Calculated properties

monoclinic ZnNi2As (P21/c, no. 14) | r2SCAN meta-GGA | DOS(E_F) 0.39 per eV per atom
triclinic C19H12BrN3O2 (P-1, no. 2) | r2SCAN+rVV10 shifted to the HSE06 gap | n_∞ 1.91 | high-frequency dielectric constant ε_∞ 3.63 | n(589 nm) 2.03 | double refraction at long wavelengths 0.438 | birefringence (λ = 589 nm) 0.573 | threshold energy for direct absorption of 1 per micrometer 2.62 eV
monoclinic Al45V7 (C2/m, no. 12) | r2SCAN meta-GGA | nearest-neighbour V–Al distance 2.51 Å | first-neighbor distance r(Al–Al) 2.59 Å
MgZr2Ni9 (P4/mmm) | r2SCAN meta-GGA | magnetization 0.093 T | electron spin polarisation at ε_F -67 %
tetragonal RuCaSr2O6 (I4/m, no. 87) | r2SCAN meta-GGA | nearest-neighbour Ru–O distance 1.89 Å | nearest-neighbour Ca–O distance 2.25 Å | nearest-neighbour Sr–O distance 2.58 Å
tetragonal AgZr2Sc2 (I4/mmm, no. 139) | r2SCAN meta-GGA | bulk modulus K 81 GPa
monoclinic ZnLi4SeO6 (C2, no. 5) | r2SCAN meta-GGA | cell volume per atom 8.7 A^3/atom
Ti2Pd9Sn (P4/mmm), 119Sn Mössbauer spectrum | r2SCAN meta-GGA | Sn isomer shift δ (vs. CaSnO3 or SnO2) 1.70 mm/s | quadrupolar splitting for Sn -0.11 mm/s | V_zz at the Sn nucleus 1.36 ×10²¹ V/m² | (V_xx − V_yy)/V_zz at the Sn site 0.00
orthorhombic Cu2MgSr6 (Immm, no. 71) | r2SCAN meta-GGA | magnetization 0.014 T | electron spin polarisation at ε_F 0.0 %
monoclinic CsSrN9 (C2/c, no. 15) | r2SCAN meta-GGA | V_zz at the Cs nucleus -6.19 ×10²¹ V/m² | (V_xx − V_yy)/V_zz at the Cs site 0.44 | magnitude of C_Q(Cs) 0.514 MHz | highest pure quadrupole resonance frequency of cesium 0.108 MHz | V_zz at the Sr nucleus -2.07 ×10²¹ V/m² | (V_xx − V_yy)/V_zz at the Sr site 0.73
monoclinic RuLiF5 (C2/c, no. 15) | r2SCAN meta-GGA | energy offset ΔE to the next same-spin valence band 0.67 eV
monoclinic TaCuSr2O6 (C2/m, no. 12) | r2SCAN meta-GGA | modulus of rigidity (G) 54.2 GPa | E-modulus 141 GPa | Poisson's ratio 0.30 | theoretical density 6.72 g/cc | bulk modulus −V(∂P/∂V) 93.2 GPa | universal anisotropy index A^U 2.3
tetragonal PdIrLa2C (P4/mmm, no. 123), Mössbauer signal from 193Ir nuclei | r2SCAN meta-GGA | Ir Mössbauer isomer shift with respect to iridium metal 1.84 mm/s
orthorhombic TiBa2SeS3 (Immm, no. 71) | r2SCAN+rVV10 | magnitude of C_Q(Ti) 8.64 MHz | highest pure quadrupole resonance frequency of titanium 1.82 MHz | V_zz at the Se nucleus 8.91 ×10²¹ V/m² | (V_xx − V_yy)/V_zz at the Se site 0.13
GdAlO3 (Pm-3m) | r2SCAN shifted to the HSE06 gap | threshold energy for direct absorption of 10 per micrometer 4.82 eV | absorption coefficient at 589 nm from direct transitions 0.00 per μm | maximum theoretical PV efficiency for a 0.5-micrometer-thick absorber (direct absorption only) 0.0 %
cubic Cr4AlAgTe8 (F-43m, no. 216) | r2SCAN+rVV10 | Cr-projected spin moment magnitude from a calculation with spin-orbit coupling 3.15 μ_B | Te-projected spin moment magnitude from a calculation with spin-orbit coupling 0.13 μ_B | total spin mag. moment incl. SO coupling 12.01 μB per formula unit
tetragonal IrZr3 (I-42m, no. 121) | r2SCAN meta-GGA | N(E_F) including spin-orbit coupling 1.02 per eV per atom | E_coh (SOC) 6.37 eV atom⁻¹
orthorhombic AlZn2La2 (Cmmm, no. 65) | r2SCAN meta-GGA | free-carrier plasma energy without interband screening 3.99 eV | lowest bare plasma energy over all polarisations 3.58 eV | lowest plasmon excitation energy 12.29 eV | plasmonic quality factor −ε_1/ε_2 at 633 nm 0.18 | solar absorptance at zero transmittance 39 % | daylight transmittance of a 10 nm film 24 %
monoclinic Ho2CeRb3S6 (C2/m, no. 12) | HSE06 hybrid DFT (remark: 4f levels left out) | calculated smallest direct gap 2.94 eV
Li2C2O2N8·4H2O (P-1) | r2SCAN+rVV10 | hole effective mass m_h* at 13° from [100] 3.1 m0 | m*_h (18° off [110]) 4.9 m0 | m_h at 13° to the (001) plane normal 17 m0
triclinic NiCa2Te4O10Cl2 (P-1, no. 2) | HSE06 hybrid DFT | calculated VBM–CBM gap 4.40 eV
monoclinic ordered K1.5Li0.5PaSe3 (C2/m, no. 12) | r2SCAN+rVV10 shifted to the HSE06 gap | n_∞ 2.16 | high-frequency dielectric constant ε_∞ 4.69 | n(589 nm) 2.27 | double refraction at long wavelengths 0.113 | birefringence (λ = 589 nm) 0.146 | threshold energy for direct absorption of 1 per micrometer 2.36 eV
triclinic VInK2Cl6 (P-1, no. 2) | r2SCAN+U+rVV10 | net spin moment 0.00 μB per atom
trigonal IrScLaO6 (P-31c, no. 163) | r2SCAN meta-GGA | nearest-neighbour Ir–O distance 1.93 Å | nearest-neighbour Sc–O distance 2.09 Å | nearest-neighbour La–O distance 2.44 Å
tetragonal Bi4Pd15La (P4/mmm, no. 123) | r2SCAN meta-GGA | calculated E_g^SOC 0.00 eV
triclinic C16H14IN3O2 (P1, no. 1) | r2SCAN+rVV10 | modulus of rigidity (G) 4.6 GPa | E-modulus 12.5 GPa | Poisson's ratio 0.34 | theoretical density 1.84 g/cc | bulk modulus −V(∂P/∂V) 12.0 GPa | universal anisotropy index A^U 4.5
triclinic Pr(NH2SO3)3·2H2O (P-1, no. 2) | r2SCAN+rVV10 shifted to the HSE06 gap | n_∞ 1.60 | high-frequency dielectric constant ε_∞ 2.57 | n(589 nm) 1.61 | double refraction at long wavelengths 0.026 | birefringence (λ = 589 nm) 0.027 | Abbe number (ν_d) 75
monoclinic URbS4 (C2/c, no. 15) | r2SCAN+rVV10 | U-projected spin moment magnitude from a calculation with spin-orbit coupling 1.08 μ_B
orthorhombic Zn2MgCa2 (Cmmm, no. 65) | r2SCAN meta-GGA | V_zz at the Ca nucleus 0.66 ×10²¹ V/m² | (V_xx − V_yy)/V_zz at the Ca site 0.73 | magnitude of C_Q(Ca) 0.654 MHz | highest pure quadrupole resonance frequency of calcium 0.132 MHz | V_zz at the Mg nucleus -1.51 ×10²¹ V/m² | (V_xx − V_yy)/V_zz at the Mg site 0.25
triclinic HgGeS3 (P-1, no. 2) | r2SCAN+rVV10 | E_form -0.32 eV atom⁻¹
triclinic CoSnS2O8 (P-1, no. 2) | r2SCAN+U | occupation n_3p per S atom 1.2 | VBM-referenced center of mass of the occupied S 3p partial DOS -7.02 eV | occupation n_2p per O atom 4.9 | VBM-referenced center of mass of the occupied O 2p partial DOS -3.82 eV
orthorhombic TiCr2O5 (Cmcm, no. 63) | r2SCAN+U | occupation n_3d per Cr atom 4.1 | VBM-referenced center of mass of the occupied Cr 3d partial DOS -2.83 eV | occupation n_3d per Ti atom 1.9 | VBM-referenced center of mass of the occupied Ti 3d partial DOS -4.83 eV | occupation n_2p per O atom 5.0 | VBM-referenced center of mass of the occupied O 2p partial DOS -4.29 eV